With N12, we obtain for NiCo₄Mn in P2/m (at the lattice parameters of MnCo₄Pd) a magnetic moment of 1.74 Bohr magnetons per atom. Calculations on AgNdSeTe in R3̄m with r2SCAN0 yield a magnetic moment of 0.75 Bohr magnetons per atom. Calculations on SnGaNi₁₂Fe₂ in I4/mmm with DFT-PBEsol yield a magnetic moment of 0.68 Bohr magnetons per atom. Calculations on CaFeOTe in P21/m with DFT-r2SCAN yield a magnetic moment of 0.00 Bohr magnetons per atom. With DFT-HSE06, we obtain for NbTaCr₂C₄ in Imma (ordered, space group Imma, 62% unlike pairs) (remark: not the ground state) a magnetic moment of 0.63 Bohr magnetons per atom. Calculations on Co2B in P63/mmc with DFT-PBEsol yield a magnetic moment of 0.46 Bohr magnetons per atom. As measured, Co2B (Al2Cu type, I4/mcm) has a saturation moment per atom of 0.507 μB (bulk magnetic measurements). With DFT-PBEsol, we obtain for AgNiIr₂Co₂ in Amm2 (magnetic configuration: parallel) (remark: doubtful) a magnetic moment of 0.67 Bohr magnetons per atom. With r2SCAN+SOC, we obtain for Co₃W in P6̄m2 a magnetic moment of 1.18 Bohr magnetons per atom.